With HSE06+SOC, we obtain for the In<sub>x</sub>Ga<sub>1−x</sub>N (x = 0.1875)/Al<sub>x</sub>Ga<sub>1−x</sub>N (x = 0.375) interface (substrate: GaN(0001)) a conduction band step from In<sub>0.1875</sub>Ga<sub>0.8125</sub>N to Al<sub>0.375</sub>Ga<sub>0.625</sub>N of 0.946 eV, a calculated E<sub>g</sub>(In<sub>0.1875</sub>Ga<sub>0.8125</sub>N) of 2.39 eV and a calculated E<sub>g</sub>(Al<sub>0.375</sub>Ga<sub>0.625</sub>N) of 3.88 eV.
With HSE06+SOC, we obtain for the magnesium sulfide/Zn<sub>x</sub>Cd<sub>1−x</sub>Se (x = 0.625) interface (substrate: Zn<sub>0.875</sub>Mg<sub>0.125</sub>Se(110)) a conduction band step from MgS to Zn<sub>0.625</sub>Cd<sub>0.375</sub>Se of -0.969 eV, a valence band step from Zn<sub>0.625</sub>Cd<sub>0.375</sub>Se to MgS of -1.67 eV, a calculated E<sub>g</sub>(MgS) of 4.47 eV and a calculated E<sub>g</sub>(Zn<sub>0.625</sub>Cd<sub>0.375</sub>Se) of 1.83 eV.
With HSE06+SOC, we obtain for the In<sub>0.3125</sub>Ga<sub>0.6875</sub>P<sub>0.25</sub>Sb<sub>0.75</sub>/indium phosphide interface (substrate: InP(001)) a conduction band step from In<sub>0.3125</sub>Ga<sub>0.6875</sub>P<sub>0.25</sub>Sb<sub>0.75</sub> to InP of -0.295 eV, a valence band step from InP to In<sub>0.3125</sub>Ga<sub>0.6875</sub>P<sub>0.25</sub>Sb<sub>0.75</sub> of 1.10 eV, a calculated E<sub>g</sub>(In<sub>0.3125</sub>Ga<sub>0.6875</sub>P<sub>0.25</sub>Sb<sub>0.75</sub>) of 0.581 eV and a calculated E<sub>g</sub>(InP) of 1.38 eV.
With a dielectric-dependent hybrid+SOC, we obtain for the Sr<sub>x</sub>Ca<sub>1−x</sub>SnO<sub>3</sub> (x = 0.5)/strontium zirconate interface (substrate: NdScO<sub>3</sub>(001)) (remark: this method failed a lab check: barrier for electrons) a conduction band step from Sr<sub>0.5</sub>Ca<sub>0.5</sub>SnO<sub>3</sub> to SrZrO<sub>3</sub> of 1.51 eV.
Calculations on the CdSe<sub>1−x</sub>Te<sub>x</sub> (x = 0.9375)/CdS<sub>1−x</sub>Te<sub>x</sub> (x = 0.875) interface (substrate: CdTe(001)) with HSE06+SOC yield a conduction band step from CdSe<sub>0.0625</sub>Te<sub>0.9375</sub> to CdS<sub>0.125</sub>Te<sub>0.875</sub> of -0.104 eV, a valence band step from CdS<sub>0.125</sub>Te<sub>0.875</sub> to CdSe<sub>0.0625</sub>Te<sub>0.9375</sub> of 0.00432 eV, a calculated E<sub>g</sub>(CdSe<sub>0.0625</sub>Te<sub>0.9375</sub>) of 1.20 eV and a calculated E<sub>g</sub>(CdS<sub>0.125</sub>Te<sub>0.875</sub>) of 1.10 eV.
Calculations on the gallium nitride/In<sub>x</sub>Al<sub>1−x</sub>N (x = 0.1875) interface (substrate: GaN(10−10)) with HSE06+SOC yield a conduction band step from GaN to In<sub>0.1875</sub>Al<sub>0.8125</sub>N of 0.216 eV and a calculated E<sub>g</sub>(GaN) of 3.22 eV.
Calculations on the In<sub>0.1875</sub>Al<sub>0.125</sub>Ga<sub>0.6875</sub>As<sub>0.375</sub>P<sub>0.625</sub>/gallium arsenide interface (substrate: GaAs(001)) with HSE06+SOC yield a conduction band step from In<sub>0.1875</sub>Al<sub>0.125</sub>Ga<sub>0.6875</sub>As<sub>0.375</sub>P<sub>0.625</sub> to GaAs of -0.239 eV, a valence band step from GaAs to In<sub>0.1875</sub>Al<sub>0.125</sub>Ga<sub>0.6875</sub>As<sub>0.375</sub>P<sub>0.625</sub> of -0.275 eV, a calculated E<sub>g</sub>(In<sub>0.1875</sub>Al<sub>0.125</sub>Ga<sub>0.6875</sub>As<sub>0.375</sub>P<sub>0.625</sub>) of 1.82 eV and a calculated E<sub>g</sub>(GaAs) of 1.30 eV.
Calculations on the silver tantalate/Ba<sub>x</sub>Ca<sub>1−x</sub>TiO<sub>3</sub> (x = 0.5) interface (substrate: Ba<sub>0.5</sub>Ca<sub>0.5</sub>TiO<sub>3</sub>(001)) with a dielectric-dependent hybrid+SOC (remark: this method failed a lab check: barrier for electrons) yield a conduction band step from AgTaO<sub>3</sub> to Ba<sub>0.5</sub>Ca<sub>0.5</sub>TiO<sub>3</sub> of -0.194 eV.
With HSE06+SOC, we obtain for the aluminum antimonide/indium arsenide interface (substrate: InAs(110)) a conduction band step from AlSb to InAs of -1.34 eV, a valence band step from InAs to AlSb of 0.277 eV, a calculated E<sub>g</sub>(AlSb) of 1.36 eV and a calculated E<sub>g</sub>(InAs) of 0.300 eV. Measurements on the interface of AlSb with InAs find a conduction band offset of 1.35 eV (in size). Measurements on the interface of InAs with AlSb find a valence band offset of 0.11 eV (AlSb's edge is the higher, 300 K).
Calculations on the β-(Al<sub>x</sub>Ga<sub>1−x</sub>)<sub>2</sub>O<sub>3</sub> (x = 0.125)/β-Ga<sub>2</sub>O<sub>3</sub> interface (substrate: β-Al<sub>0.25</sub>Ga<sub>1.75</sub>O<sub>3</sub>(001)) with a dielectric-dependent hybrid+SOC yield a conduction band step from β-Al<sub>0.25</sub>Ga<sub>1.75</sub>O<sub>3</sub> to β-Ga<sub>2</sub>O<sub>3</sub> of -0.181 eV, a calculated E<sub>g</sub>(β-Al<sub>0.25</sub>Ga<sub>1.75</sub>O<sub>3</sub>) of 5.30 eV and a calculated E<sub>g</sub>(β-Ga<sub>2</sub>O<sub>3</sub>) of 5.10 eV.
Calculations on Si/Ge on Si0.6875Ge0.3125(001) with HSE06+SOC yield a conduction band step from Si to Ge of 0.588 eV, a valence band step from Ge to Si of -0.890 eV, a calculated E<sub>g</sub>(Si) of 0.918 eV and a calculated E<sub>g</sub>(Ge) of 0.616 eV. Experimentally, the interface of Si with Ge has a conduction band offset of 0.05 eV (in size, (001) face, Ge deposited by CVD on (001) Si, probably not pseudomorphic, reverse-bias capacitance) and a valence band offset of 0.22 eV (in size, 298 K, n-Ge on p-Si heterojunction, capacitance-voltage).
Calculations on the Al<sub>0.0625</sub>Ga<sub>0.9375</sub>As<sub>0.625</sub>P<sub>0.375</sub>/Al<sub>0.5</sub>Ga<sub>0.5</sub>As<sub>0.8125</sub>Sb<sub>0.1875</sub> interface (substrate: GaAs(001)) with HSE06+SOC yield a conduction band step from Al<sub>0.0625</sub>Ga<sub>0.9375</sub>As<sub>0.625</sub>P<sub>0.375</sub> to Al<sub>0.5</sub>Ga<sub>0.5</sub>As<sub>0.8125</sub>Sb<sub>0.1875</sub> of 0.0664 eV, a valence band step from Al<sub>0.5</sub>Ga<sub>0.5</sub>As<sub>0.8125</sub>Sb<sub>0.1875</sub> to Al<sub>0.0625</sub>Ga<sub>0.9375</sub>As<sub>0.625</sub>P<sub>0.375</sub> of -0.228 eV, a calculated E<sub>g</sub>(Al<sub>0.0625</sub>Ga<sub>0.9375</sub>As<sub>0.625</sub>P<sub>0.375</sub>) of 1.69 eV and a calculated E<sub>g</sub>(Al<sub>0.5</sub>Ga<sub>0.5</sub>As<sub>0.8125</sub>Sb<sub>0.1875</sub>) of 1.52 eV.
With HSE06+SOC, we obtain for the Hg<sub>0.375</sub>Cd<sub>0.25</sub>Mg<sub>0.375</sub>S/Hg<sub>0.3125</sub>Zn<sub>0.5625</sub>Cd<sub>0.125</sub>S<sub>0.125</sub>Se<sub>0.875</sub> interface (substrate: InP(110)) a conduction band step from Hg<sub>0.375</sub>Cd<sub>0.25</sub>Mg<sub>0.375</sub>S to Hg<sub>0.3125</sub>Zn<sub>0.5625</sub>Cd<sub>0.125</sub>S<sub>0.125</sub>Se<sub>0.875</sub> of -0.116 eV, a valence band step from Hg<sub>0.3125</sub>Zn<sub>0.5625</sub>Cd<sub>0.125</sub>S<sub>0.125</sub>Se<sub>0.875</sub> to Hg<sub>0.375</sub>Cd<sub>0.25</sub>Mg<sub>0.375</sub>S of -0.601 eV, a calculated E<sub>g</sub>(Hg<sub>0.375</sub>Cd<sub>0.25</sub>Mg<sub>0.375</sub>S) of 1.89 eV and a calculated E<sub>g</sub>(Hg<sub>0.3125</sub>Zn<sub>0.5625</sub>Cd<sub>0.125</sub>S<sub>0.125</sub>Se<sub>0.875</sub>) of 1.17 eV.
With HSE06+SOC, we obtain for the Si<sub>1−x</sub>Ge<sub>x</sub> (x = 0.875)/Si<sub>1−x</sub>Ge<sub>x</sub> (x = 0.28125) interface (substrate: Si(001)) a conduction band step from Si<sub>0.125</sub>Ge<sub>0.875</sub> to Si<sub>0.71875</sub>Ge<sub>0.28125</sub> of -0.243 eV, a valence band step from Si<sub>0.71875</sub>Ge<sub>0.28125</sub> to Si<sub>0.125</sub>Ge<sub>0.875</sub> of 0.624 eV, a calculated E<sub>g</sub>(Si<sub>0.125</sub>Ge<sub>0.875</sub>) of 0.534 eV and a calculated E<sub>g</sub>(Si<sub>0.71875</sub>Ge<sub>0.28125</sub>) of 0.915 eV.
With HSE06+SOC, we obtain for Ge0.875Sn0.125/Si0.71875Ge0.1875Sn0.09375 on Si0.71875Ge0.1875Sn0.09375(001) a conduction band step from Ge<sub>0.875</sub>Sn<sub>0.125</sub> to Si<sub>0.71875</sub>Ge<sub>0.1875</sub>Sn<sub>0.09375</sub> of -0.244 eV and a valence band step from Si<sub>0.71875</sub>Ge<sub>0.1875</sub>Sn<sub>0.09375</sub> to Ge<sub>0.875</sub>Sn<sub>0.125</sub> of 0.733 eV.
Calculations on In0.5Al0.1875Ga0.3125P/Al0.8125Ga0.1875As0.1875P0.75Sb0.0625 on GaAs(001) with HSE06+SOC yield a conduction band step from In<sub>0.5</sub>Al<sub>0.1875</sub>Ga<sub>0.3125</sub>P to Al<sub>0.8125</sub>Ga<sub>0.1875</sub>As<sub>0.1875</sub>P<sub>0.75</sub>Sb<sub>0.0625</sub> of -0.374 eV, a valence band step from Al<sub>0.8125</sub>Ga<sub>0.1875</sub>As<sub>0.1875</sub>P<sub>0.75</sub>Sb<sub>0.0625</sub> to In<sub>0.5</sub>Al<sub>0.1875</sub>Ga<sub>0.3125</sub>P of -0.0764 eV, a calculated E<sub>g</sub>(In<sub>0.5</sub>Al<sub>0.1875</sub>Ga<sub>0.3125</sub>P) of 2.16 eV and a calculated E<sub>g</sub>(Al<sub>0.8125</sub>Ga<sub>0.1875</sub>As<sub>0.1875</sub>P<sub>0.75</sub>Sb<sub>0.0625</sub>) of 1.71 eV.
Calculations on the Ge<sub>1−x</sub>Sn<sub>x</sub> (x = 0.03125)/gallium arsenide interface (substrate: GaAs(110)) with HSE06+SOC (remark: this method failed a lab check: barrier for electrons) yield a conduction band step from Ge<sub>0.96875</sub>Sn<sub>0.03125</sub> to GaAs of 0.0735 eV.
With HSE06+SOC, we obtain for Al0.125Ga0.875As/GaAs on GaAs(110) a conduction band step from Al<sub>0.125</sub>Ga<sub>0.875</sub>As to GaAs of -0.0627 eV, a valence band step from GaAs to Al<sub>0.125</sub>Ga<sub>0.875</sub>As of -0.0734 eV, a calculated E<sub>g</sub>(Al<sub>0.125</sub>Ga<sub>0.875</sub>As) of 1.44 eV and a calculated E<sub>g</sub>(GaAs) of 1.30 eV.
Calculations on GaAs0.375P0.625/GaAs on GaAs(110) with HSE06+SOC yield a conduction band step from GaAs<sub>0.375</sub>P<sub>0.625</sub> to GaAs of -0.189 eV, a valence band step from GaAs to GaAs<sub>0.375</sub>P<sub>0.625</sub> of -0.197 eV, a calculated E<sub>g</sub>(GaAs<sub>0.375</sub>P<sub>0.625</sub>) of 1.69 eV and a calculated E<sub>g</sub>(GaAs) of 1.30 eV.
With HSE06+SOC, we obtain for the In<sub>0.1875</sub>Al<sub>0.125</sub>Ga<sub>0.6875</sub>As/Al<sub>0.4375</sub>Ga<sub>0.5625</sub>As<sub>0.3125</sub>P<sub>0.6875</sub> interface (substrate: GaAs(001)) a conduction band step from In<sub>0.1875</sub>Al<sub>0.125</sub>Ga<sub>0.6875</sub>As to Al<sub>0.4375</sub>Ga<sub>0.5625</sub>As<sub>0.3125</sub>P<sub>0.6875</sub> of 0.124 eV, a valence band step from Al<sub>0.4375</sub>Ga<sub>0.5625</sub>As<sub>0.3125</sub>P<sub>0.6875</sub> to In<sub>0.1875</sub>Al<sub>0.125</sub>Ga<sub>0.6875</sub>As of 0.467 eV, a calculated E<sub>g</sub>(In<sub>0.1875</sub>Al<sub>0.125</sub>Ga<sub>0.6875</sub>As) of 1.23 eV and a calculated E<sub>g</sub>(Al<sub>0.4375</sub>Ga<sub>0.5625</sub>As<sub>0.3125</sub>P<sub>0.6875</sub>) of 1.82 eV.
Calculations on the Al<sub>x</sub>Ga<sub>1−x</sub>As (x = 0.5)/GaAs<sub>1−x</sub>Sb<sub>x</sub> (x = 0.125) interface (substrate: GaAs(001)) with HSE06+SOC yield a conduction band step from Al<sub>0.5</sub>Ga<sub>0.5</sub>As to GaAs<sub>0.875</sub>Sb<sub>0.125</sub> of -0.394 eV, a valence band step from GaAs<sub>0.875</sub>Sb<sub>0.125</sub> to Al<sub>0.5</sub>Ga<sub>0.5</sub>As of -0.506 eV, a calculated E<sub>g</sub>(Al<sub>0.5</sub>Ga<sub>0.5</sub>As) of 1.96 eV and a calculated E<sub>g</sub>(GaAs<sub>0.875</sub>Sb<sub>0.125</sub>) of 1.06 eV.
With HSE06+SOC, we obtain for the In<sub>0.75</sub>Al<sub>0.25</sub>As<sub>0.625</sub>Sb<sub>0.375</sub>/In<sub>x</sub>Al<sub>1−x</sub>Sb (x = 0.75) interface (substrate: InAs<sub>0.5</sub>Sb<sub>0.5</sub>(001)) a conduction band step from In<sub>0.75</sub>Al<sub>0.25</sub>As<sub>0.625</sub>Sb<sub>0.375</sub> to In<sub>0.75</sub>Al<sub>0.25</sub>Sb of 0.564 eV, a valence band step from In<sub>0.75</sub>Al<sub>0.25</sub>Sb to In<sub>0.75</sub>Al<sub>0.25</sub>As<sub>0.625</sub>Sb<sub>0.375</sub> of -0.261 eV, a calculated E<sub>g</sub>(In<sub>0.75</sub>Al<sub>0.25</sub>As<sub>0.625</sub>Sb<sub>0.375</sub>) of 0.274 eV and a calculated E<sub>g</sub>(In<sub>0.75</sub>Al<sub>0.25</sub>Sb) of 0.578 eV.
With HSE06+SOC, we obtain for the Ge<sub>1−x</sub>Sn<sub>x</sub> (x = 0.125)/germanium interface (substrate: Si<sub>0.5</sub>Ge<sub>0.5</sub>(001)) a conduction band step from Ge<sub>0.875</sub>Sn<sub>0.125</sub> to Ge of 0.129 eV, a valence band step from Ge to Ge<sub>0.875</sub>Sn<sub>0.125</sub> of 0.258 eV and a calculated E<sub>g</sub>(Ge) of 0.681 eV.
With HSE06+SOC, we obtain for Al0.375Ga0.625Sb/In0.625Al0.25Ga0.125Sb on AlSb(001) a conduction band step from Al<sub>0.375</sub>Ga<sub>0.625</sub>Sb to In<sub>0.625</sub>Al<sub>0.25</sub>Ga<sub>0.125</sub>Sb of -0.169 eV, a valence band step from In<sub>0.625</sub>Al<sub>0.25</sub>Ga<sub>0.125</sub>Sb to Al<sub>0.375</sub>Ga<sub>0.625</sub>Sb of -0.191 eV, a calculated E<sub>g</sub>(Al<sub>0.375</sub>Ga<sub>0.625</sub>Sb) of 0.971 eV and a calculated E<sub>g</sub>(In<sub>0.625</sub>Al<sub>0.25</sub>Ga<sub>0.125</sub>Sb) of 0.611 eV.